Simulation summary

We ran r2SCAN+rVV10 on Ba<sub>8</sub>CdSnSb<sub>6</sub>O<sub>24</sub> in I-4m2, tetragonal and found that its static dielectric constant ε<sub>0</sub> in the Fröhlich polaron model is 35.3 and its mean longitudinal optical phonon energy ħω_LO is 51 meV.

When LiCuO in I4/mmm, tetragonal is calculated with r²SCAN, the modulus of elasticity in shear is 36 GPa and the E is 93 GPa.

When TaNbSiTe<sub>4</sub> in P2<sub>1</sub>/c, monoclinic is calculated with r2SCAN+rVV10, the volume is 26.0 Å^3/atom.

We ran r²SCAN on Gd<sub>2</sub>YH<sub>3</sub>O<sub>3</sub> in Imm2, orthorhombic (temperature: 300) (remark: without scattering by spins) and found that its largest eigenvalue of κ<sub>lat</sub> (r2SCAN, phonon BTE, T = 300 K) is 22.20 W/m·K, its isotope-pure κ<sub>ph</sub> at T = 300 K, averaged over directions (BTE, r2SCAN) is 21.07 W/m·K, its lattice contribution to the thermal conductivity along a at 300 K (Boltzmann transport, r2SCAN functional) is 22.20 W/m·K, its lattice contribution to the thermal conductivity along b at 300 K (Boltzmann transport, r2SCAN meta-GGA) is 18.35 W/m·K and its lattice contribution to the c-axis thermal conductivity at 300 K from Boltzmann transport theory at the r2SCAN level is 21.83 W/m·K.